First-principles data

Calculations on an In atom (neighbours O at 2.08, 2.10, 2.14, 2.22, 2.37 and 2.48 Å; nearest metal Zn at 3.13 Å; 4.07 Å from the defect) at an O vacancy (charge +1; the missing O was bonded to 2 In, 1 Ga and 1 Zn; nearest metals Ga at 1.6 Å, Zn at 2.0 Å, In at 2.1 Å, In at 2.5 Å and Zn at 3.3 Å) in amorphous InGaZnO4 (cooled at 3 K/ps) with HSE06 on r²SCAN geometries (remark: a learned potential made the glass; this form is never the stable one in HSE06) yield a spin-up minus spin-down s-electron count in the atomic PAW sphere of -0.002 electrons, a p-orbital spin population in the atom's PAW sphere of -0.001 electrons and a local d spin magnetization in the PAW sphere of 0.000 electrons.